DFT results

aqueous-phase [Fe(NO3)(OH)(H2O)4]+, octahedral, sextet, ligand bound by 1 O; ligand, in any protonation state: nitrate / B3LYP-D4/C-PCM with no outer waters (remark: a structure keeps a stray imaginary mode) / Fe-O(ligand) coordination bond length: 2.067 Å / length of the Fe–O(H) bond: 1.826 Å / shortest Fe–OH2 bond length: 2.106 Å / longest Fe–OH2 bond length: 2.123 Å
aqueous [Fe(SO3)(H2O)5]⁺, octahedral, sextet, ligand bound by 1 O; ligand, in any protonation state: sulfite / B3LYP-D4/C-PCM with no outer waters / Fe-O(ligand) coordination bond length: 1.865 Å / shortest Fe–OH2 bond length: 2.063 Å / longest Fe–OH2 bond length: 2.130 Å